Simulation summary

| Compound | Symmetry | Case | Theory | a-axis lattice constant [angstrom] | Cell length c [angstrom] | D_calc [g cm⁻³] | ⟨d_NN⟩ [angstrom] | min. B–1NN distance [angstrom] | Longest B bond length in the first coordination shell [angstrom] | measured |
|---|---|---|---|---|---|---|---|---|---|---|
| AlB2-type TaB2 | P6/mmm | -1% uniaxial strain along [11-20] | DFT-r2SCAN | 3.082 | 3.324 | 12.37 | 1.989 | 1.769 | 1.785 | unstrained TaB2 (P6/mmm): density 12.4 g/cm³ (ceramic, bulk density); unstrained TaB2 (hexagonal, P6/mmm): a = 3.1, c = 3.3 Å |